Calculated properties

[HLE16] MgGeP2 (I-42d), Hf substituting for Mg, 1 in 8: theoretical E_LUMO − E_HOMO = 0.344 eV
[HSE06] Pt2PdCu3 (P4/mmm), (110) surface, 7.7 Å film (remark: doubtful: it includes the strain energy of another functional's geometry): specific surface energy = 1.65 J/m²
[HSE06] hexagonal Ti6ZnBi (#187), neutral Ti vacancy (V_Ti) (site 2 of 2), 24-atom supercell, referenced to the pure elements (remark: doubtful: it includes the strain energy of another functional's geometry): ΔEf = 1.53 eV
[r2SCAN+rVV10] tetragonal K3In2Br5 (#139), neutral K vacancy (V_K) (site 2 of 2), 30-atom supercell, referenced to the pure elements (remark: doubtful: it includes the strain energy of another functional's geometry): ΔEf = 3.58 eV
[AM05] monoclinic Mg3La4Co2 (#10), neutral Mg vacancy (V_Mg) (10-fold site), supercell of 36 atoms: DOS within ~0.4 eV of EF = 0.971 states/eV per atom
[PBEsol] D019 MoCo3, substitutional Mn impurity at the Mo site (Mn_Mo), 1 of 6 replaced: ΔE_sub = 0.87 eV
[HSEsol+SOC] K4OBr2 (I4/mmm), (100) surface, 5.1 Å film: ionisation energy = 3.52 eV
[r2SCAN+rVV10] (001)-oriented orthorhombic BiMnO3 surface (#62), 8.1 Å thick: DOS within ~0.2 eV of EF = 0.071 states/eV per atom, near-EF spin polarization = 100 %, max. atomic spin moment ms = 3.419 μ_B